ωB97M-V//PBE0-D3(BJ) run on gas-phase reaction [IrCl(CO)2]2 → 2 IrCl(CO)2 (remark: not checked against measurements) finished: dissociation enthalpy at 298 K = 246.4 kJ/mol, Gibbs energy of reaction at 298 K and 1 bar = 188 kJ/mol, Gibbs energy of reaction at 500 K and 1 bar = 146 kJ/mol, Gibbs energy of reaction at 700 K and 1 bar = 105 kJ/mol